Calculated properties

bcc Ta(001) slab, d_slab = 9.8 Å / PBEsol / DOS near EF (about ±0.2 eV) 0.829 states/eV per atom
SiTe₂ (P3̄m1, #164), freestanding sheet, 5 monolayers / PBE+D3(BJ) / DOS near EF (about ±0.2 eV) 0.472 states/eV per atom